Simulation summary

According to HSE06, a substitutional Cu impurity at the Ga site in gallium nitride (defect charge 0, total spin 1, approximate point group Cs) has a total spin population on the Cu atoms of 0.84 electrons, a total spin population on the Ga atoms of 0.02 electrons and a total spin population on the N atoms of 1.15 electrons.

At the PBEsol on HSE06 geometries level, Cu on Ti's site in anatase TiO2 (I41/amd) (charge -1, spin 1, about D2d symmetry) shows a total spin population on the Cu atoms of 0.91 electrons, a total spin population on the O atoms of 1.00 electrons and a total spin population on the Ti atoms of 0.09 electrons.

According to r2SCAN on HSE06 geometries, Cu on Si's site in zinc-blende SiGe (F-43m) (an ordered alloy, charge -2, spin 1/2, about Cs symmetry) has a total spin population on the Cu atoms of 0.20 electrons, a total spin population on the Ge atoms of 0.50 electrons and a total spin population on the Si atoms of 0.30 electrons.

According to DD-PBE0 on HSE06 geometries, a substitutional Cu impurity at the Ge site in argutite (germanium dioxide) (charge -1, spin 1, about D2h symmetry) has a total spin population on the Cu atoms of 1.14 electrons, a total spin population on the Ge atoms of 0.01 electrons and a total spin population on the O atoms of 0.85 electrons.

At the PBEsol on HSE06 geometries level, a substitutional Cu impurity at the Zr site in monoclinic zirconia (P2_1/c) (defect charge -2, electron spin 1/2, point symmetry ~C1) shows a total spin population on the Cu atoms of 0.59 electrons, a total spin population on the O atoms of 0.38 electrons and a total spin population on the Zr atoms of 0.03 electrons.